DFT results

zircon-type GdVO4(110)/SiO2(001) (P41212) interface
functional: r2SCAN+rVV10 with HSE06 band edges
remark: 4f levels left out
E_v(film) - E_v(substrate): -0.189 eV
E_c(film) - E_c(substrate): -3.28 eV